DFT results

Within HSE06, trigonal CsGaPH (P3m1, #156) is found to have a calculated smallest direct gap of 2.317 eV.
Within HSE06, orthorhombic LaCuAl₃ (Fmm2, #42) is found to have a volume of 19.7 Å³/atom.
Within r²SCAN, monoclinic PbGeSTe (Cm, #8) is found to have a hole mass (harmonic mean over directions) of 0.312 m_e.
Y2RuPdZn (Imm2) (on the lattice of Y2RuNiZn) was studied in r²SCAN, where its mean distance to the nearest neighbour equals 2.652 Å and its mean distance from the Pd site to its 10 nearest neighbours equals 2.837 Å.